Simulation summary

Within HSE, CdCr2VO6 (space group R3) (+2% uniaxial strain along [11-20]) is found to have a theoretical VBM–CBM gap of 2.33 eV.